Computed values

Compound; Space group; System; Method; Remark; Result; measured
Mg4La4BiSb3O2; Amm2; -; HSE06; -; formation energy -1.46 eV per atom; -
Ba3Zn3Ga; P-1; barium-site potassium (7-fold site), sublattice concentration 1/12; r²SCAN+SOC; -; average DOS within approximately ±0.4 eV of the Fermi level 0.751 states/eV per atom; -
MgCo4Ga3; R-3m; -; PBEsol; -; formation energy -0.26 eV per atom; -
RbCuO2; C2/c; (100) face, 12.7 Å slab; PBEsol; -; IP 4.41 eV; -
Ca2Cu3Ge; P63/mmc; neutral copper vacancy, supercell of 36 atoms; HSE06; -; average DOS within approximately ±0.4 eV of the Fermi level 0.318 states/eV per atom; -
Ta3WSe8; Cm; -; r²SCAN+D3(BJ); -; "a 13.03 angstrom; lattice constant b 3.410 angstrom; lattice constant c 11.83 angstrom; density ρ 8.684 g/cc; average nearest-neighbor distance 2.560 angstrom; lattice parameter β (conventional cell) 98.68 deg"; W0.25Ta0.75Se2 (alloy, CdCl2 type, R-3m): density = 8.79 g/cm³ (powder, X-ray density)
BaPbI; R-3m; -; SevenNet-l3i5+D3(BJ) (machine-learned potential); -; minimum optical phonon frequency ω_min at the Γ point (imaginary modes negative) 25.96 cm^-1; -
NaSrCuF6; P312; neutral Sr interstitial, 27-atom cell; r2SCAN; -; "theoretical largest eigenvalue gap in the neighborhood of the Fermi level 2.950 eV; theoretical E_gap (HOMO-LUMO) 0.452 eV"; -
Ru5Co3; P3m1; (11-20) face, 4.0 Å slab; PBEsol; -; γ_surf 3.28 J/m2; -
NbPtCu; -; (11-20) slab, ~9 Å thick; LDA; -; work function Φ 5.01 eV; -
KVCl6; F-43m; (110) face, 17.0 Å slab; HISS; -; IP 8.72 eV; -
Ca3Zn2As4; C2/m; (010) face, 8.2 Å slab; SevenNet-l3i5 (machine-learned potential); -; γ_surf 0.66 J/m2; -
SrSnTeO6; P312; (11-20) face, 10.7 Å slab; PBEsol; -; theoretical Eg^dir 1.680 eV; -
WMoSe4; R3m; neutral Se vacancy (site 1 of 4), 24-atom cell, from the pure elements; LDA; doubtful: it includes the strain energy of another functional's geometry; formation energy E_f 3.40 eV; -
delafossite AgInO2; R-3m; indium-site selenium, sublattice concentration 1/7; HSE06; doubtful: it includes the strain energy of another functional's geometry; substitution energy E_sub 4.95 eV; -
Tl2HfSe3; P21/m; free-standing 2D crystal, 1 ML; r²SCAN+rVV10; -; theoretical Eg^dir 1.125 eV; -
CdHgZn2Te4; Pmm2; -; r²SCAN+SOC; -; "theoretical largest eigenvalue gap in the neighborhood of the Fermi level 0.643 eV; theoretical E_gap (HOMO-LUMO) 0.643 eV"; -
Sr2AuSb; Fm-3m; -; r²SCAN+rVV10; -; theoretical Eg^dir 1.031 eV; -
K2Pd2CoS4; Fmmm; (110) face, 10.5 Å slab; HSE06; -; theoretical Eg 0.92 eV; -
CrRu3; P-6m2; chromium-site molybdenum, sublattice concentration 1/9; HSE06; doubtful: the cells may differ in a second way, such as a distortion that only some of them made, so their differences needn't come from the stated change; substitution energy E_sub -1.57 eV; -
CrMnAl; I4mm; chromium-site iron, sublattice concentration 1/9; HSE06; -; substitution energy E_sub 0.68 eV; -
Y2S2Se; Immm; -; MVS; doubtful; hole eff. mass (directional harmonic avg.) 0.737 m_0; -
ZrMoGe; Pnma; (001) face, 4.1 Å slab; HSE06; -; work function Φ 4.33 eV; -
Ga2NAs; Pm; neutral Ga vacancy (site 3 of 6), 24-atom cell, from the pure elements; MACE-MPA-0 (machine-learned potential); -; formation energy E_f 1.45 eV; -